HfC (Fm-3m), Ti_i migration by optB86b-vdW on r2SCAN geometries (remark: not checked against measurements) -> migration barrier (in all three dimensions) 1.71 eV, solution energy at the highest saddle (against bulk Ti) 8.86 eV
clean Cu2O(111), surface Cu atom (bonded to O, and to O of the adsorbate; 0.6 Å below the adsorbate-free surface's top heavy atom) beside intact adsorbed HCOOH, 0.81 nm⁻² coverage by HSE06 ΔSCF on r2SCAN+rVV10 geometries (remark: its lab check passed, but had no case like this; another termination may be more stable; the surface is metastable, as it has a lower form; partly dissociated, with a bond stretched by over 18%; includes a rearrangement of the slab; less sure for a transition metal in a compound) -> core-level Cu 2p3/2 binding-energy shift (relative to the substrate's own line) 0.20 eV
substitutionally I-doped w-CdSe (P6₃mc), I_Se at 2.78% site fraction of the Se sublattice, 4.9×10²⁰ cm⁻³, periodically arranged neutral dopants, cell fixed to the undoped r2SCAN+rVV10 one by r²SCAN (remark: not checked against measurements) -> change from spin-orbit coupling in the Fermi level's depth in the band (undoped host with as many electrons in rigid bands) 0.002 eV
cyclo[C(O)CCH2CHCHCHCHCH]* → cyclo[C(O)CCH2CHCHCCHCH]* + H* on Rh(100) by rev-vdW-DF2 -> C-H distance in the transition state (breaking bond) 1.52 Å, magnitude of the transition state's imaginary frequency (rigid slab) 769 cm-1, net Bader charge on the adsorbate in the transition state -0.81 e, zero-point correction to the forward barrier -0.13 eV
cubic zinc-blende AlN with 6.25% of the cations substituted by Mg and 2.08% by W, zero pressure, one Al44Mg3WN48 SQS by HSE06 on r2SCAN+rVV10 geometries (remark: not checked against measurements) -> energy relative to the wurtzite phase 44.0 meV per formula unit
CHOH adsorbed on the Ir(211) surface precovered with 9.1 × 10^14 CO/cm², slab cell with a surface area of 1.09 nm² by RPBE//rev-vdW-DF2 (remark: the same calculation in rev-vdW-DF2 missed its lab check on clean surfaces) -> formation energy (against CH4(g), H2O(g) and H2(g)) 2.44 eV, change in adsorption energy from the clean surface (positive if weaker) 1.35 eV
bare InAs(110) surface, neutral Ge atom on In's site, in-plane supercell area 1.57 nm² by r2SCAN+rVV10 -> mean length of the Ge atom's bonds to the host (in the top atomic layer) 2.47 Å, mean length of the Ge atom's bonds to the host (in the second atomic layer) 2.52 Å, mean length of the Ge atom's bonds to the host (in the third atomic layer) 2.54 Å, mean length of the Ge atom's bonds to the host (in the fourth atomic layer) 2.54 Å, mean length of the Ge atom's bonds to the host (in the sixth atomic layer) 2.55 Å
titanium-doped Zn2SnO4 (P4122) (Ti on 3.12% of Zn sites, 7.7 × 10²⁰ Ti atoms per cm³), ordered neutral dopants, site CN = 6 (O neighbors), undoped-host lattice (r2SCAN), w/o SOC by LAK on r2SCAN geometries (remark: not checked against measurements) -> mean energy of the second-lowest minority-spin Ti d level in the conduction band (above the valence band edge) 5.46 eV, bottom of the second-lowest minority-spin Ti d level in the conduction band (above the valence band edge) 5.32 eV, top of the second-lowest minority-spin Ti d level in the conduction band (above the valence band edge) 5.74 eV, filling of the second-lowest minority-spin Ti d level in the conduction band 0.0 %, share on Ti of the second-lowest minority-spin Ti d level in the conduction band 45 %
cubic Y2O3 (Ia-3), Fe on Y's site, on the Y site with 6 O neighbours at a mean 2.28 Å, net spin 5 μB at charge 0 and 4 μB at charge -1 by HISS (remark: such barriers missed their lab check, and real ones can be far lower) -> classical capture barrier from the configuration-coordinate curves (electron capture at charge 0) 0.46 eV, Marcus capture barrier (electron capture at charge 0) 0.41 eV
aqueous-phase scission of the silicon–oxygen bond in Si(OSiH3)F2-OSiH3 (a molecular model for SiO2) by the F⁻ ion, 1 extra explicit H2O, etchant concentration 1 mol/L, stepwise via adduct by r2SCAN-D4/SMD//B3LYP-D4 (remark: this method missed its lab check; the change with temperature is unreliable; with so few waters the barrier may be far off) -> log10 of the Eyring rate per bond in s⁻¹ (80 °C, 1 mol/L of etchant) 1.1
clean Si-Co-Si trilayer-terminated CoSi2(111), Cl atom (in Cl3Nb; bonded to Nb) of reacted NbCl5 (split into Cl3Nb (on Co and Si) and 2 × Cl (on Si)), 0.91 nm⁻² coverage by r2SCAN on r2SCAN+rVV10 geometries (remark: other products may be lower) -> Bader charge of Cl (ground state) -0.54 e, Bader charge of Cl (with the core hole, counting its charge) 0.03 e, adsorbate's gain of Bader electrons with the core hole (which overstates the charge transfer) 0.79
originally bare monoclinic HfO2(-111) on which O has been replaced by 2 Br at 3.1 per nm², recoil ejection of HfBr from the surface, outward-normal kick to the whole HfBr group incl. shared ligands, 4 Hf-O, 1 Hf-Br and 1 Br-Hf bonds to the surface, Hf 2.50 Å below the highest atom, 1.31 nm² cell, 0 K, one trajectory, 27.44 eV recoil, departing fragment = kicked atoms plus ligands that stayed on them, minus any that broke away by r2SCAN molecular dynamics -> rise of the departing fragment (at 13.03 fs) 0.58 Å, rise of the departing fragment (at 23.35 fs) 1.02 Å, rise of the departing fragment (at 36.22 fs) 1.52 Å, rise of the departing fragment (at 49.63 fs) 2.01 Å, rise of the departing fragment (at 65.52 fs) 2.54 Å, rise of the departing fragment (at 81.68 fs) 3.01 Å
bare (111) surface of cubic bixbyite In2O3, Cl atom (bonded to Hf; one of 3 alike) of intact adsorbed HfCl4, 0.56 nm⁻² coverage by HSE06 ΔSCF on r2SCAN+rVV10 geometries (remark: not checked against measurements; partly dissociated, with a bond stretched by over 18%; at best metastable, as a reacted form is lower) -> core-level Cl 2p3/2 binding-energy shift (relative to Cl bonded to Hf in gaseous HfCl4) -2.33 eV
P3̅m1 HfS2 with Ta at 1.7×10²¹ cm⁻³ on 11.1% of Hf sites, ordered uncharged dopants in a bulk layered crystal, r2SCAN+rVV10-optimized lattice of the undoped material, spin-orbit effects ignored by r2SCAN on r2SCAN+rVV10 geometries (remark: not checked against measurements; the mass is rough, as the band is strongly mixed) -> band velocity relative to the undoped band's (corrected for the array's band folding, at the Fermi surface) 0.99
Cu_In defect near the interface between amorphous HfO2 and the amorphous In3GaZn2O8 beneath it, layer: amorphous In3GaZn2O8, distance from interface 2: 0.6 Å, bonded atoms: 6 O by TASK (remark: one site in one model; shallow levels aren't counted) -> stable charge with the Fermi level at the VBM of amorphous In3GaZn2O8 0.00 e, stable charge with the Fermi level at the CBM of amorphous In3GaZn2O8 -1 e
amorphous ternary oxide containing indium and zinc in a mole ratio of 2 to 1, In atom (bonded to 6 O; 2.61 Å from the defect) at interstitial H (charge -1; as a hydroxyl; nearest metals Zn at 2.4 Å, In at 2.6 Å, In at 2.7 Å, Zn at 2.8 Å and In at 2.9 Å) by r²SCAN (remark: not checked against measurements; a learned potential made the glass; it may ionize in a larger cell; metals trap two of the electrons, and in HSE06 such forms are almost never as stable as charge +1; includes a lasting rearrangement of the glass; without the cell's charged background, about 0.2 eV higher per unit of positive charge; with the core hole its sign may differ) -> initial-state In 1s binding-energy shift (relative to its element's mean in the defect-free film) 0.06 eV, initial-state In 1s binding-energy shift (relative to the same atom without the defect) 0.22 eV
non-crystalline In–Ga–Zn oxide with [In]:[Ga]:[Zn] = 1:3:6, O atom (bonded to 1 In and 2 Zn; 2.88 Å from the defect) at an O vacancy holding two H (charge +2; as one H on metal and a hydroxyl; the missing O was bonded to 4 Zn; nearest metals Zn at 1.8 Å, Zn at 2.1 Å, Zn at 2.7 Å, Zn at 2.9 Å and Ga at 3.5 Å) by LAK on r2SCAN geometries (remark: such values missed their lab check; a learned potential made the glass) -> quadrupole coupling C_Q of ¹⁷O 4.29 MHz
amorphous InGaZnO4 of low density (5.24 g/cm³), O atom (bonded to 1 In, 1 Ga and 1 Zn; 2.25 Å from the defect) at interstitial H (charge +1; as a hydroxyl; nearest metals Ga at 2.4 Å, In at 2.6 Å, Zn at 2.7 Å, Ga at 2.9 Å and Zn at 3.4 Å) by r²SCAN (remark: such values missed their lab check; a learned potential made the glass) -> quadrupole coupling C_Q of ¹⁷O 5.21 MHz, field-gradient asymmetry η 0.71
ZrB2 (P6/mmm), Ga diffusion by exchange with a vacancy, occupying the Zr lattice site, associated with a missing Zr atom by r²SCAN -> Bader charge of Ga (at the transition state) 0.49 e, magnetic moment of Ga (at the transition state) 0 μB, relaxation volume (at the transition state) 0.3 Å³, shortest Ga-B distance (at the transition state) 2.30 Å, shortest Ga-Zr distance (at the transition state) 2.66 Å
m-ZrO2, (Ta_Zr–La_Zr) defect complex, charge-state-specific ground-state geometry by HSE06 (remark: not checked against measurements) -> change in formation energy at a hydrostatic volume change of -1.5% (charge 0) 167 meV, change in formation energy at a hydrostatic volume change of +1.5% (charge 0) -187 meV, change in formation energy at -2% biaxial strain in the (001) plane (charge 0) 239 meV, change in formation energy at +2% biaxial strain in the (001) plane (charge 0) -325 meV, change in formation energy at -1% strain under uniaxial stress along [100] (charge 0) 51 meV, change in formation energy at +1% strain under uniaxial stress along [100] (charge 0) -59 meV
antipolar o-ZrO2 (Pbca) with 3.12% Be cation substitution compensated by 1.56% vacancies on the O sublattice, epitaxially strained to the (111) plane of the polar phase at +2% biaxial strain, in its own lowest-energy orientation, single Zr31BeO63 SQS by HSE06 on r2SCAN+rVV10 geometries (remark: not checked against measurements) -> energy relative to the polar Pca21 film 25.3 meV per formula unit
Ga vacancy near the Si3N4/Al0.25Ga0.75N interface, polar faces, distance into Al0.25Ga0.75N from interface 1 of 3.2 Å, interface 1 being the metal-polar (0001) face of Al0.25Ga0.75N against Si3N4, neighbours 4 N by HSE06 (remark: one site in one model; this method missed its lab check) -> vertical level above valence band of Al0.25Ga0.75N (charge -1 to -2) 2.58 eV, relaxation energy after the vertical transition (charge -1 to -2) 0.66 eV, vertical level above valence band of Al0.25Ga0.75N (charge -2 to -1) 1.34 eV, relaxation energy after the vertical transition (charge -2 to -1) 0.58 eV, mass-weighted displacement ΔQ between the charge states (-1/-2) 1.8 amu^½ Å
Mg at the coincidence interface of Rh(111) with β-Si3N4(0001), substituting for Rh 0.2 Å from the interface plane, one solute atom per 1.56 nm², matched at 25:3 surface cells, rotated by 30°, Si3N4 strained by 2% and 2% by r²SCAN (remark: not checked against measurements; an idealized interface, with no sites tried inside the Si3N4) -> segregation energy from a substitutional site in bulk Rh (negative if bound) -0.88 eV
β-Ga2O3 (C2/m), Nb on Ga's site, charge +1, spin 1/2, on the Ga site with 6 O at a mean 2.00 Å, about Cs symmetry, nucleus: O with 2 Ga at 1.85 to 1.97 Å and 1 Nb at 2.00 Å, 2.0 Å from the atom with the most spin, mean of 2 alike by HSE06 -> isotropic ¹⁷O hyperfine coupling a 4.42 MHz, axial ¹⁷O hyperfine coupling b (A∥ = a + 2b) -4.65 MHz, quadrupole coupling eQVzz/h of ¹⁷O -3.10 MHz, field-gradient asymmetry η 0.87, net spin on the atom (in its Voronoi cell) 0.042 electrons, net s spin on the atom (in its PAW sphere) -0.001 electrons
GeTe (R3m), polar rhombohedral structure, in compression along [2-1-10], other stresses relaxed by r²SCAN -> volume change (at 12% compressive strain) 0.7 %
vapor-phase conversion of SiHCl3 and Ga(CH3)3 into SiHCl2CH3 and Ga(CH3)2Cl by exchange of ligands by PBE0-D3(BJ)//ωB97X-D3(BJ) (remark: not checked against measurements) -> activation enthalpy at 298 K (from separated reactants, singlet path) 81.4 kJ/mol
Si(100)-(2×1), with one H on each dimer atom, surface Si atom (bonded to 3 Si, and to Zr of the adsorbate; 0.2 Å above the adsorbate-free surface's top heavy atom) beside the adsorbed product of the step Si-H* + ZrCp(NMe2)3 → Si-Zr(C5H5)(NMe2)2* + HNMe2, coverage 0.85 per nm² by r2SCAN on r2SCAN+rVV10 geometries (remark: the product may have lower forms) -> Bader charge of Si (ground state) -0.15 e, Bader charge of Si (with the core hole, counting its charge) -1.30 e
amorphous ternary oxide containing gallium and zinc in a mole ratio of 2 to 1, O atom (bonded to 2 Ga and 1 Zn; 2.85 Å from the defect) at an O vacancy holding one H (charge -1; as H on metal; the missing O was bonded to 2 Ga and 2 Zn; nearest metals Ga at 1.6 Å, Ga at 2.1 Å, Zn at 2.4 Å, Zn at 3.3 Å and Zn at 3.4 Å) by r²SCAN (remark: not checked against measurements; a learned potential made the glass; metals trap two of the electrons; includes a lasting rearrangement of the glass; without the cell's charged background, about 0.2 eV higher per unit of positive charge; with the core hole its sign may differ) -> initial-state O 1s binding-energy shift (relative to its element's mean in the defect-free film) -0.52 eV, initial-state O 1s binding-energy shift (relative to the same atom without the defect) -0.07 eV
unfunctionalized (0001) face of hexagonal La2O3, Cl atom (bonded to Si, and to La of the surface) of intact adsorbed SiMe3Cl, 0.83 nm⁻² coverage by HSE06 ΔSCF on r2SCAN+rVV10 geometries (remark: not checked against measurements; at best metastable, as a reacted form is lower; a little less sure, as it converged slowly) -> core-level Cl 2p3/2 binding-energy shift (relative to Cl bonded to Si in gaseous SiMe3Cl) -0.51 eV
parallel bilayer WSi2N4, AbBcBbA BcCaCcB → AbBcBbA CaAbAaC sliding, anion sites in capitals, lowest plane first, at a biaxial strain of -4% by LDA (remark: not checked against measurements) -> lattice constant (fixed at the lone layer's with this strain) 2.770 Å, change in the electrostatic potential step (vacuum above minus below) -165.1 mV, switchable 2D polarization (half the magnitude of the change in the vertical dipole per area) 0.731 pC/m, sliding barrier 6.64 meV per unit cell, sliding barrier per area 1.000 meV/Å², peak interlayer shear stress 315 MPa
rock salt Al0.75Sc0.25N with Mg on 4.17% of the cation sites and Si on 4.17% of the cation sites, stress-free, one quasi-random Al32Sc12Si2Mg2N48 cell by r2SCAN+rVV10 -> mean Bader charge of Al 2.53 e, mean Bader charge of Sc 1.89 e, mean Bader charge of Mg 1.71 e, mean Bader charge of Si 3.09 e, mean Bader charge of N -2.36 e
cubic diamond (C), O_C center, defect charge -2, Cs symmetry, near-C2v geometry by PBEsol at r2SCAN's lattice -> mean distance from O to 2 C neighbours (for the defect's O) 1.377 Å